Simulation summary

formula, functional, remark, "adsorption Gibbs free energy ΔG_ads(T, p) at T = 200 °C and p = 10 Pa, harmonic approximation [eV]", "adsorption Gibbs free energy ΔG_ads(T, p) at T = 300 °C and p = 10 Pa, harmonic approximation [eV]", "adsorption Gibbs free energy ΔG_ads(T, p) at T = 400 °C and p = 10 Pa, harmonic approximation [eV]"
Al(N(CH3)2)2(CH3O) adsorbed on Al-terminated D023-ZrAl3(110), optB88-vdW//rev-vdW-DF2, the same calculation in rev-vdW-DF2 missed its lab check on binding energies, -1.73, -1.38, -1.03